First-principles data

V5Sn6La6S22 (space group P-1) by r2SCAN+rVV10 → layer exfoliation energy 34.9 meV/Å^2, E_exf (no vdW term) 15.7 meV/Å^2
rhombohedral chromium(III) chloride by r2SCAN+U+rVV10 → layer exfoliation energy 12.9 meV/Å^2